Simulation summary

Formula  Space group  Method  Result
Sr3LaPd8  R3m  DFT-r2SCAN  width of hyperbolic range 0.00 eV; mean interband ε2 from 800 to 2500 nm 25
YbYSe3  Cmcm  r2SCAN+rVV10  mean Bader charge (Yb) 1.74 e; mean Bader charge (Y) 1.97 e; mean Bader charge (Se) -1.23 e
NaLiNpS3  P2_1/m  DFT-r2SCAN  volume 21.9 Å³ per atom
V7Ge  Pm-3  DFT-r2SCAN  absorption of a small sphere in water (400 to 700 nm) 11 μm²/μm³; absorption of a small sphere in water (700 to 1350 nm) 3.5 μm²/μm³
Y2TiRh5B2  P4/mbm  DFT-r2SCAN  interband ε2 (0.5 eV) 61; interband ε2 (0.75 eV) 46; interband ε2 (1 eV) 29; interband ε2 (1.25 eV) 20; interband ε2 (1.5 eV) 17; interband ε2 (2 eV) 16
SrFePoO6  C2  r2SCAN+U  electron mass (at 22° from [101]) 1.6 m_e; electron mass (along b) 3.9 m_e; electron mass (at 22° from [10−1]) 5.0 m_e
Th4GeAsTe2  P2/m  r2SCAN+rVV10  unscreened plasma energy of free electrons 3.60 eV; least unscreened plasma energy over polarisations 2.97 eV; lowest plasmon 15.45 eV; sunlight absorbed by an opaque piece 51 %; daylight through a 10 nm film 58 %; width of hyperbolic range 0.00 eV
Au2HfIn  Fm-3m  DFT-r2SCAN  shear modulus 26.1 GPa; Young's modulus 74.0 GPa; Poisson ratio 0.42; density 14.9 g/cm³; hydrostatic bulk modulus 145 GPa; universal anisotropy index 8.2
MgNb2Co2  P4/mbm  DFT-r2SCAN  mean Bader basin volume (Mg) 5.9 Å³; mean Bader basin volume (Nb) 17.3 Å³; mean Bader basin volume (Co) 17.8 Å³
FrCeSe2  R-3m  r2SCAN+rVV10  volume 35.8 Å³ per atom
YAu2Ga2  I4/mmm  DFT-r2SCAN  unscreened plasma energy of free electrons 6.12 eV; least unscreened plasma energy over polarisations 5.74 eV; lowest plasmon 13.56 eV; plasmonic quality −ε1/ε2 at 633 nm 0.55; sunlight absorbed by an opaque piece 35 %; daylight through a 10 nm film 38 %
ScAl8  I4/mmm  DFT-r2SCAN  nearest neighbours (Al–Al) 2.80 Å; nearest neighbours (Sc–Al) 2.90 Å
FrK2F3  P-3m1  DFT-r2SCAN  nearest neighbours (K–F) 2.71 Å; nearest neighbours (Fr–F) 3.01 Å
Mg6NiBi2  P-62m  DFT-r2SCAN  interband ε2 (0.5 eV) 2.4; interband ε2 (0.75 eV) 4.5; interband ε2 (1 eV) 8.2; interband ε2 (1.25 eV) 22; interband ε2 (1.5 eV) 29; interband ε2 (2 eV) 32
AgMgIrCl6  P-31c  DFT-r2SCAN  energy above hull 15 meV/atom; cohesive energy 3.34 eV/atom; density 4.44 g/cm³; formation energy with spin-orbit coupling -1.177 eV/atom
SrCa2SiO  P4/mmm  DFT-r2SCAN  states at the Fermi level per eV per atom of its element (Sr 4d) 0.005; states at the Fermi level per eV per atom of its element (Ca 3d) 0.005; states at the Fermi level per eV per atom of its element (Si 3p) 0.010; states at the Fermi level per eV per atom of its element (O 2p) 0.00
BiBO3 (bismuth orthoborate)  P2/c  DFT-r2SCAN  electrons per atom (filled shells, O 2p) 5.0; band centre from the valence band top (filled shells, O 2p) -3.88 eV
Mg3CuZn2  Cmmm  DFT-r2SCAN  interband ε2 (0.5 eV) 49; interband ε2 (0.75 eV) 41; interband ε2 (1 eV) 50; interband ε2 (1.25 eV) 65; interband ε2 (1.5 eV) 33; interband ε2 (2 eV) 12
Hf4In5Al2  P2/m  DFT-r2SCAN  mean Bader basin volume (Hf) 17.8 Å³; mean Bader basin volume (In) 24.2 Å³; mean Bader basin volume (Al) 17.9 Å³
C8H4N2  Pmn2_1  r2SCAN+rVV10  elastic constant (C11) 25.8 GPa; elastic constant (C12) 7.8 GPa; elastic constant (C13) 8.2 GPa; elastic constant (C22) 15.7 GPa; elastic constant (C23) 9.3 GPa; elastic constant (C33) 23.8 GPa
Cs2TlCuF6  I4/mmm  r2SCAN+U  magnetic moment 0.00 μB per atom
Na2MnSn2S6  C2/m  DFT-r2SCAN  field gradient Vzz (Na) -0.38 ×10²¹ V/m²; field gradient's asymmetry (Na) 0.33; quadrupole coupling size (Na) 0.957 MHz; highest NQR line (Na) 0.487 MHz; field gradient Vzz (Mn) -1.69 ×10²¹ V/m²; field gradient's asymmetry (Mn) 0.01
Sr5W2N7  P-1  DFT-r2SCAN  bulk over shear modulus 2.11; longitudinal sound speed 4.52 km/s; transverse sound speed 2.44 km/s; mean sound speed 2.72 km/s; Debye temperature 309 K; minimum lattice thermal conductivity 0.76 W/(m K)
La2Au3Zn  Fmmm  DFT-r2SCAN  width of hyperbolic range 0.00 eV; mean interband ε2 from 800 to 2500 nm 43